DFT results

C6H18N8O6S2 (No. 2), -2.4% biaxial strain in the (001) plane | rVV10 | electron effective mass m*: 2.35 m_0
CS14 (No. 166), at 0.5 GPa | DFT-LDA | lowest zone-center optical phonon frequency (negative if imaginary): 48.56 cm^-1
ZrIr6Al (No. 123) | HSE06 hybrid DFT | elastic constant C33: 433.3 GPa | elastic constant C44: 207.1 GPa | Poisson's ratio (Hill): 0.285 | aggregate compressional wave velocity VP: 5.310 km s⁻¹ | transverse elastic wave velocity in the polycrystal: 2.912 km s⁻¹ | Debye temperature (elastic): 395.4 K
ordered Hf0.25Zr0.5Ti0.25O2 (No. 21), +1.5% biaxial strain in the (010) plane | DSH | calculated band gap Eg: 5.64 eV
BiBr2I (P63/mmc) | WC | calculated band gap Eg: 0.00 eV
Nb2Mo5 (No. 12), -1.5% biaxial strain in the (001) plane | HISS | density of states N(E) averaged over approximately EF ± 0.2 eV: 0.380 states/eV per atom | strain energy: 11.82 meV atom⁻¹ | avg. in-plane stress (+ = tension): -7.989 GPa
Cu3AgNb4O12 (No. 1), at 5 GPa | HSE06 hybrid DFT | calculated band gap Eg: 1.95 eV
CuLi2InF6 (R3) | AM05 | density of states N(E) averaged over approximately EF ± 0.2 eV: 0.798 states/eV per atom
Ta2CrTe6 (No. 12) | HSE06 hybrid DFT | net magnetization: 0.48 Bohr magnetons per atom
RbNa5As2 (Immm) | HSE06 hybrid DFT | calculated band gap Eg: 0.38 eV
Cd10SSeTe8 (C2/m) | DFT-LDA | density of states N(E) averaged over approximately EF ± 0.4 eV: 0.370 states/eV per atom
Ta2Ni3PdAu2 (No. 21) | vdW-DF2 | density of states N(E) averaged over approximately EF ± 0.4 eV: 0.751 states/eV per atom
MnZn2 (No. 123) | PET-OMat-S (machine-learned potential) (remark: not the ground state) | compression modulus: 63 GPa
CoPt2Pd (P4/mmm) | MACE-MPA-0 (machine-learned potential) | average volume per atom: 14.5 Å3/atom
CaLaPd2As2 (P-3m1) | RPA@r²SCAN (remark: doubtful: it includes the strain energy of another functional's geometry) | formation energy: -1.15 eV atom⁻¹
Rh2NiAl4 (R-3m) | PET-OMat-S (machine-learned potential) | formation energy: -0.81 eV atom⁻¹